First-principles data

Ni(dmap)2 adsorbed on Ni-terminated δ-Ni2Si(100) (axes b < a < c) (dmap: 1-dimethylamino-2-propoxide) was studied in rev-vdW-DF2 (remark: this method missed its lab check), where its adsorption energy E_ads (negative = bound) equals -2.64 eV and its ΔE_f (vs. Ni(s), CH4(g), H2O(g), NH3(g), H2(g)) equals 7.17 eV.
Within rev-vdW-DF2//r²SCAN+rVV10, O3 on anatase TiO2(101) fluorinated to 5.2 nm⁻² terminal F plus 5.2 nm⁻² bridging F (coverage 0.86 per nm², intact) (remark: not checked against measurements) is found to have an adsorption energy (negative if bound) of -0.15 eV.
CO on Al-terminated RuAl(100) was studied in optB88-vdW//rev-vdW-DF2 (remark: the same calculation in rev-vdW-DF2 missed its lab check), where its adsorption energy E_ads (negative = bound) equals -0.88 eV and its formation energy w.r.t. CH4(g) + H2O(g) + H2(g) equals 1.76 eV.
SiH4 on Co/Si-terminated CoSi(100) with 8.5 preadsorbed Cl atoms/nm² (1.17 nm² cell) was studied in optB88-vdW//rev-vdW-DF2 (remark: the same calculation in rev-vdW-DF2 missed its lab check on clean surfaces; the surface itself rearranges), where its adsorption energy E_ads (negative = bound) equals -0.27 eV.